Calculated properties

Crystal & Symmetry & Method & Remark & Highest zone-center phonon frequency [cm⁻¹] \\
\hline
La2Ru2Ga2C & C2/m & MACE-MPA-0 (machine-learned potential) & without LO-TO splitting & 715 \\